{"compound": "Sc-substituted anatase TiO2 with 2 Sc on the Ti sublattice and 1 vacancy on the O sublattice per 24 f.u.", "system": "lowest arrangement found, stress-free, space group Pmm2, the ideal anatase cell's axes a ≤ b", "method": "PBEsol", "remark": "not checked against measurements; includes local shifts around the defects", "mean Ti polar displacement along the a axis [angstrom]": 0.000, "average polar shift of Ti in the b direction [angstrom]": 0.000, "average polar shift of Ti in the c direction [angstrom]": 0.007, "ionic dipole moment per unit volume from formal charges [μC cm⁻²]": 1.0}